DFT results

isotropic Eliashberg theory in PBEsol gives La4P2Br3 (P-3m1, #164) an isotropic Eliashberg Tc of 0.3 K.

isotropic Eliashberg theory in r2SCAN gives Sc6CN2 (C2/m, #12) an isotropic Eliashberg Tc of 0.0 K.

isotropic Eliashberg theory in r2SCAN predicts that dititanium nitride (P4/nmm, #129) (spin-orbit: if heavy) has an isotropic Eliashberg Tc of 0.3 K.

isotropic Eliashberg theory in PBEsol gives BaSn5 (P6/mmm, #191) an isotropic Eliashberg Tc of 3.1 K. Measurements on BaSn5 (P6/mmm) find a superconducting temperature of 4.4 K (hP6-BaSn5 type).

Eliashberg theory (on r2SCAN's linear response, with PBEsol's spin-orbit correction) predicts that Sc5Bi4Se (C2/m, #12) (spin-orbit: if heavy) has an isotropic Eliashberg Tc of 0.0 K, an anisotropic Eliashberg Tc (r2SCAN, with any spin-orbit correction) of 0.0 K, an electron-phonon interaction constant λ of 0.22, an ω_log (r2SCAN, with any SOC correction) of 15.8 meV, an electronic heat capacity coefficient calculated with r2SCAN, after any correction for spin-orbit interaction of 9.56 mJ/(mol K²) and a λep⟨(ħω)²⟩ in r²SCAN, including any correction for spin–orbit coupling of 74 meV².

isotropic Eliashberg theory in PBEsol gives AlB2-type scandium diboride an isotropic Eliashberg Tc of 0.0 K.

isotropic Eliashberg theory in r2SCAN predicts that zirconium tin carbide MAX phase (P63/mmc, #194) has an isotropic Eliashberg Tc of 0.1 K.

Eliashberg theory (on r2SCAN's linear response, with PBEsol's spin-orbit correction) predicts that Ta4Mo (I4/mmm) (spin-orbit: if heavy) has an isotropic Eliashberg Tc of 6.2 K, an anisotropic Eliashberg Tc (r2SCAN, with any spin-orbit correction) of 6.6 K, an electron-phonon interaction constant λ of 0.87, an ω_log (r2SCAN, with any SOC correction) of 12.4 meV, an electronic heat capacity coefficient calculated with r2SCAN, after any correction for spin-orbit interaction of 25.41 mJ/(mol K²) and a clean-limit London penetration depth (r2SCAN, with any spin-orbit correction) of 37 nm.

isotropic Eliashberg theory in r2SCAN gives Mg2RuSi2 (C2/m, #12) an isotropic Eliashberg Tc of 0.2 K.

isotropic Eliashberg theory in r2SCAN gives cubic perovskite BaNbO3 an isotropic Eliashberg Tc of 0.0 K.

isotropic Eliashberg theory in r2SCAN predicts that Cs6RbS (C2/c) has an isotropic Eliashberg Tc of 0.0 K.

Eliashberg theory (on r2SCAN's linear response, with PBEsol's spin-orbit correction) predicts that Sc2BiSe (P63/mmc, #194) (spin-orbit: if heavy) has an isotropic Eliashberg Tc of 0.0 K, an anisotropic Eliashberg Tc (r2SCAN, with any spin-orbit correction) of 0.0 K, an electron-phonon interaction constant λ of 0.29, an ω_log (r2SCAN, with any SOC correction) of 17.9 meV, an electronic heat capacity coefficient calculated with r2SCAN, after any correction for spin-orbit interaction of 6.89 mJ/(mol K²) and a λep⟨(ħω)²⟩ in r²SCAN, including any correction for spin–orbit coupling of 118 meV².

isotropic Eliashberg theory in r2SCAN predicts that YZr4N4 (I4/m, #87) has an isotropic Eliashberg Tc of 4.0 K.

isotropic Eliashberg theory in PBEsol gives Y4P2Cl3 (P-3m1) an isotropic Eliashberg Tc of 0.7 K.

isotropic Eliashberg theory in r2SCAN gives Nb4InC2 (Cmcm, #63) an isotropic Eliashberg Tc of 2.4 K.

isotropic Eliashberg theory in r2SCAN predicts that RhSi2 (Fm-3m, #225) has an isotropic Eliashberg Tc of 6.8 K.